DFT results

BiMnO<sub>4</sub> in No. 141, spiral order, spins rotating in 90° steps by PBEsol → magnetic moment per atom 0.0 μ_B/atom
AuGaU in No. 194 by r2SCAN → magnetic moment per atom 1.0 μ_B/atom
Cr<sub>4</sub>Se<sub>8</sub>Zr in No. 164, alternating spin-up and spin-down (10-10) planes by r2SCAN → magnetic moment per atom 0.0 μ_B/atom
CoRh<sub>4</sub>Si<sub>2</sub> in No. 166, parallel magnetic moments by HLE17 → magnetic moment per atom 0.4 μ_B/atom